Simulation summary

* (101̄0)-oriented Fe₆GaMn surface [P6̄m2, no. 187]: r2SCAN surface energy γ 1.83 J m-2
* (100)-oriented HfS₄Sr surface [P2₁, no. 4]: r2SCAN+rVV10 surface energy γ 0.67 J m-2
* (010)-oriented perovskite LaO₃Y surface: r2SCAN surface energy γ 1.22 J m-2
* (111̄)-oriented CaMnO₈P₂ surface [C2/m, no. 12]: r2SCAN+U surface energy γ 0.97 J m-2
* (101̄1)-oriented Al₂IrO₆ surface [P3̄1m, no. 162]: r2SCAN surface energy γ 1.68 J m-2
* LaCuRe2O6 [R32], (01-15) surface: r2SCAN surface energy γ 1.10 J m-2
* (51̄4̄3)-oriented GeMo₂Ti₆ surface [R3̄, no. 148]: r2SCAN surface energy γ 2.07 J m-2
* (112̄0)-oriented AgCdITe surface [P3m1, no. 156]: r2SCAN+rVV10 surface energy γ 0.27 J m-2
* (213)-oriented BBeH₅ surface [I2₁2₁2₁, no. 24]: r2SCAN surface energy γ 0.30 J m-2
* (210)-oriented N₂ZnZr surface [Pna2₁, no. 33]: r2SCAN (remark: may be polar) surface energy γ 1.72 J m-2
* (0001)-oriented AlC₃Cr₂Ti₂ MAX phase surface: r2SCAN surface energy γ 2.05 J m-2
* (101̄1)-oriented BeOs₃Si₂Zr₃ surface [P6̄2m, no. 189]: r2SCAN surface energy γ 2.73 J m-2
* Mn2C [Pnnm], (210) surface: PBEsol surface energy γ 2.72 J m-2
* (0001)-oriented Fe₁₁Nb₆Zr₂ surface [P6̄m2, no. 187]: r2SCAN surface energy γ 2.45 J m-2
* LiMg3Co4Mn8S16 [P-4m2], (101) surface: r2SCAN surface energy γ 0.81 J m-2
* (110)-oriented H₅In₂O₁₀Tl₃ surface [Pmn2₁, no. 31]: r2SCAN+rVV10 surface energy γ 0.97 J m-2
* SrCu2Ni2F12 [Pn-3], (100) surface: r2SCAN+U (remark: may be polar) surface energy γ 0.67 J m-2
* (101)-oriented Cr₂Ga₄Lu surface [I4/mmm, no. 139]: PBEsol surface energy γ 1.41 J m-2
* (210)-oriented antiperovskite CCo₃Mg surface [Pm3̄m, no. 221]: PBEsol surface energy γ 2.71 J m-2
* (202̄1)-oriented Be₃CuTi₂ surface [P6₃/mmc, no. 194]: r2SCAN surface energy γ 2.32 J m-2
* (210)-oriented B₂MnMo₂ surface [P4/mbm, no. 127]: r2SCAN+rVV10 surface energy γ 3.59 J m-2
* (100)-oriented Al₅BeRh₆ surface [P4/mmm, no. 123]: r2SCAN surface energy γ 2.22 J m-2
* (121)-oriented perovskite GaO₃Y surface [Pnma, no. 62]: r2SCAN surface energy γ 1.44 J m-2
* (213)-oriented As₄CdIn₂Pb surface [I4̄2m, no. 121]: r2SCAN+rVV10 surface energy γ 0.74 J m-2